Task: estimate the ωB97M-V//r2SCAN+rVV10 result for the reaction CF3COOH → O2CCF3* + H* (opening one of the surface's Si-O bonds) on amorphous SiO2 with 4.1 OH per nm² (1.45 nm² cell) (remark: not checked against measurements; one patch of a glass that a learned potential made; the slab has a lower form).
Answer: reaction energy to the adsorbed products relative to the separated reactants (annealed surface) -0.61 eV

Task: estimate the PBEsol ΔSCF on r2SCAN+rVV10 geometries result for an N atom (in C2H6N; bonded to 2 C, and to 2 Ga of the surface) of the adsorbed product of the step SiMe3(NMe2) → SiMe3* + NMe2* on clean β-Ga₂O₃(010) surface (surface coverage 0.73 nm⁻²) (remark: its lab check passed, but had no case like this; the surface is metastable, as it has a lower form; the product may have lower forms).
Answer: BE(N 1s) relative to E_vac of the surface prior to adsorption (single-line experimental calibration) 405.07 eV

Task: estimate the DFT-r2SCAN result for an O atom (bonded to 1 In, 2 Ga and 1 Zn; 3.17 Å from the defect) at an O vacancy holding one H (charge -1; as H on metal; the missing O was bonded to 2 In and 1 Ga; nearest metals Ga at 1.5 Å, In at 1.8 Å, In at 2.3 Å, Zn at 3.1 Å and Zn at 3.2 Å) in amorphous InGaZnO4 (cooled at 3 K/ps) (remark: not checked against measurements; a learned potential made the glass; it may ionize in a larger cell; metals trap two of the electrons, and in HSE06 such forms are almost never as stable as charge +1; without the cell's charged background, about 0.2 eV higher per unit of positive charge; with the core hole its sign may differ).
Answer: initial-state O 1s binding energy relative to the average for oxygen in the defect-free film 0.55 eV and initial-state O 1s core-level binding energy shift relative to the same atom in the defect-free structure -0.31 eV

Q: What does HISS give for the Cr_Si defect in zincblende Si₀.₅Ge₀.₅ (ordered alloy, total magnetic moment 2 μB for q = 0 and 3 μB for q = -1) (remark: may be a broken-symmetry spin state; such values missed their lab check)?
A: The energy released on relaxing charge state 0 from the equilibrium geometry of charge state -1 to its own is 0.14 eV, the mean number of phonons emitted (Huang–Rhys factor) on relaxing in charge state 0 from the charge -1 geometry is 11, the energy of the effective phonon mode at charge 0, 1D configuration coordinate for the 0/-1 transition is 14 meV, the energy released on relaxing charge state -1 from the equilibrium geometry of charge state 0 to its own is 0.13 eV, the mean number of phonons emitted (Huang–Rhys factor) on relaxing in charge state -1 from the charge 0 geometry is 10 and the energy of the effective phonon mode at charge -1, 1D configuration coordinate for the 0/-1 transition is 13 meV.

Task: estimate the PBEsol on rescaled r2SCAN geometries result for a neutral N vacancy in TiAlN2 (space group I41/amd) (removed N referred to the pure element) (remark: not checked against measurements).
Answer: E_form 3.8 eV

Task: estimate the optB88-vdW//r2SCAN+rVV10 result for p-toluidine adsorbed on bare Cu(111) (0.88 nm² cell) (remark: not checked against measurements).
Answer: E_ads of the molecule (negative = bound) -1.10 eV

Task: estimate the HSE06 on r2SCAN geometries result for a Zn atom (bonded to 4 O at 1.97 to 2.05 Å) in amorphous indium gallium zinc oxide with an atomic ratio of In:Ga:Zn = 4:1:1 (non-defective cell, melt-quench realization 4) (remark: such values missed their lab check; a learned potential made the glass).
Answer: C_Q(⁶⁷Zn) -16.0 MHz

Task: estimate the LAK + defect scattering theory result for Pb on Mo's site in Mo (space group Im-3m).
Answer: specific residual resistivity (dilute limit) 8.32 μΩ cm per at.%

Q: What does DFT-r2SCAN give for an O atom (bonded to 2 In and 2 Ga; 3.41 Å from the defect) at interstitial H (charge +1; as a hydroxyl; nearest metals Ga at 2.5 Å, Zn at 2.6 Å, In at 2.7 Å, In at 2.9 Å and In at 3.1 Å) in amorphous indium gallium zinc oxide with an atomic ratio of In:Ga:Zn = 3:1:1 (remark: such values missed their lab check; a learned potential made the glass)?
A: The C_Q (e²qQ/h) of ¹⁷O is 1.17 MHz and the EFG tensor asymmetry is 0.65.

Task: estimate the r2SCAN ΔSCF on r2SCAN+rVV10 geometries result for a surface Ru atom (bonded to 9 Ru, and to Cl of the adsorbate; level with the adsorbate-free surface's top heavy atom; one of 3 alike) beside reacted AlMeCl2 (split into CH3AlCl (on Ru) and Cl (on Ru)) on adsorbate-free Ru(0001) (surface coverage 0.99 nm⁻²) (remark: its lab check passed, but had no case like this; other products may be lower).
Answer: Ru 3d5/2 binding energy (referenced to the Fermi level, calibrated to one measured line) 279.74 eV, Ru 3d5/2 chemical shift referenced to the substrate's own Ru 3d5/2 line -0.26 eV, initial-state Ru 3d5/2 chemical shift referenced to the substrate signal -0.20 eV and final-state contribution to the Ru 3d5/2 core-level shift relative to the substrate peak -0.06 eV

Q: What does PBEsol on rescaled r2SCAN geometries give for the Oᵢ defect in Ni₃Al (space group Pm3̄m) (ground-state configuration, O adjacent to 4 Ni and 2 Al, O₂ gas as the O reservoir) (remark: not checked against measurements; run without spin, though r2SCAN would give the crystal moments)?
A: The solution energy E_sol excluding zero-point energy is -0.40 eV and the heat of solution with the ZPE correction calculated in r2SCAN is -0.37 eV.

Task: estimate the binary-encounter-Bethe (BEB) theory on Hartree-Fock orbitals with an ωB97M-V threshold result for gaseous Ru(OMe)2 (name: dimethoxoruthenium) (remark: not checked against measurements; Hartree-Fock's electronic state may differ from DFT's).
Answer: peak electron-impact TICS 13.5 Å² and electron kinetic energy at the ionisation cross-section peak (E_peak) 85 eV

Task: estimate the DFT-r2SCAN result for the (213̄4) twin interface in hcp Os.
Answer: closest Os-Os approach 2.46 Å

Task: estimate the DFT-PBEsol result for Sb on the Si site at the coincidence interface between tetragonal WSi₂(110) and Ti-terminated TiN(111) (A = 0.71 nm² per solute, coincidence lattice of 4:9 surface meshes, azimuthal rotation 0.2°, TiN strained by 1.2% and 0.4%) (remark: the same calculation in r2SCAN missed its lab check; an idealized interface, with no sites tried inside the TiN; the conductor would break within itself first).
Answer: Rice-Wang strengthening energy per solute atom (positive = strengthening, negative = embrittling), solute remaining on the WSi₂ surface -2.00 eV

Q: What does DFT-r2SCAN give for N-doped amorphous In-Zn-O (one N_O, In:Zn = 2:1) (O site with d(O–Zn) = 1.90 Å and d(O–In) = 2.05, 2.08 Å in the defect-free cell) (remark: a learned potential made the glass; not checked against measurements, and a related check on crystals missed; a single hole may be bound too weakly; one site in one model; includes a lasting rearrangement of the glass)?
A: The (0/-) charge transition level below the CBM is 0.35 eV and the (0/-) charge transition level above the VBM is 0.56 eV.

Q: What does PBE0-D3(BJ)//ωB97X-D3(BJ) give for the gas-phase ion-pair formation e⁻ + CuCl(CO) → CuCl⁻ + CO⁺ + e⁻ (remark: not checked against measurements)?
A: The minimum energy thermochemically required for the reaction at 0 K is 14.41 eV.